Computed values

compound & system & functional & remark & thermochemical threshold at 0 K [eV] \\
\hline
the gas-phase dissociative ionization e⁻ + SnH2(NMe2) → SnH2 + NMe2⁺ + 2 e⁻ & - & PBE0-D3(BJ)//ωB97X-D3(BJ) & not checked against measurements; a ground state's spin is unsure; the ion is taken intact, though it has a lower isomer & 10.28 \\
the gas-phase ion-pair formation e⁻ + Zn(OH)2 → Zn(OH)⁺ + OH⁻ + e⁻ & - & B2GP-PLYP-D3(BJ)//ωB97X-D3(BJ) & not checked against measurements & 11.10 \\
gas-phase dissociative ionization e⁻ + SiF(OMe) → Si(OMe)⁺ + F + 2 e⁻ & - & PBE0-D3(BJ)//ωB97X-D3(BJ) & not checked against measurements & 12.65 \\
the gas-phase dissociative ionization e⁻ + SiCl(OH)3 → Si(OH)3 + Cl⁺ + 2 e⁻ & - & CCSD(T)//ωB97X-D3(BJ) & not checked against measurements & 17.99 \\
the gas-phase dissociative electron attachment e⁻ + FeBr(CO) → Fe(CO) + Br⁻ & - & B2GP-PLYP-D3(BJ)//ωB97X-D3(BJ) & not checked against measurements; a ground state's spin is unsure & 1.14 \\
dissociative ionization of gas-phase BCl2(AsH3) by electron impact to give BCl(AsH3)⁺ + Cl + 2e⁻ & - & B2GP-PLYP-D3(BJ)//ωB97X-D3(BJ) & not checked against measurements & 11.02 \\
gas-phase dissociative ionization e⁻ + SbH2(OMe) → SbH2⁺ + OCH3 + 2 e⁻ & - & r2SCAN-D4//ωB97X-D3(BJ) & not checked against measurements & 11.38 \\
gas-phase dissociative ionization e⁻ + MoCp(allyl)(CO) → MoCp(allyl) + CO⁺ + 2 e⁻ & - & B2GP-PLYP-D3(BJ)//ωB97X-D3(BJ) & not checked against measurements; a ground state's spin is unsure & 16.25 \\
gas-phase dissociative ionization e⁻ + Zn(OH)(Me-amd) → Zn(OH) + Me-amd⁺ (rearranged) + 2 e⁻ & Me-amd: N,N'-dimethylacetamidinato & r2SCAN-D4//ωB97X-D3(BJ) & not checked against measurements & 11.69 \\
gas-phase dissociative electron attachment e⁻ + Hf(OMe)4(NCMe) → Hf(OMe)3(NCMe)⁻ + OCH3 & NCMe: acetonitrile & r2SCAN-D4//ωB97X-D3(BJ) & not checked against measurements & 3.42 \\
the gas-phase ion-pair formation e⁻ + PH(SiH3) → P(SiH3)⁺ (rearranged) + H⁻ + e⁻ & - & r2SCAN-D4//ωB97X-D3(BJ) & not checked against measurements & 10.63 \\
gas-phase dissociative electron attachment e⁻ + pyrrole → C4H4N⁻ (SMILES C1=C[N]C=C1) + H & - & PBE0-D3(BJ)//ωB97X-D3(BJ) & not checked against measurements & 1.94 \\
the gas-phase ion-pair formation e⁻ + In(NMe2)2 → In(NMe2)⁺ + NMe2⁻ + e⁻ & - & r2SCAN-D4//ωB97X-D3(BJ) & not checked against measurements & 7.03 \\
gas-phase dissociative ionization e⁻ + Mo(allyl)2 → Mo(allyl) + allyl⁺ + 2 e⁻ & - & PBE0-D3(BJ)//ωB97X-D3(BJ) & not checked against measurements; a ground state's spin is unsure & 11.31 \\
gas-phase ion-pair formation e⁻ + Hf(NMe2)3(NEtMe) → Hf(NMe2)2(NEtMe)⁺ + NMe2⁻ + e⁻ & - & r2SCAN-D4//ωB97X-D3(BJ) & not checked against measurements & 8.67 \\
the gas-phase dissociative ionization e⁻ + Mo(CO)2(N2) → Mo(CO)(N2)⁺ + CO + 2 e⁻ & - & B2GP-PLYP-D3(BJ)//ωB97X-D3(BJ) & not checked against measurements & 8.98 \\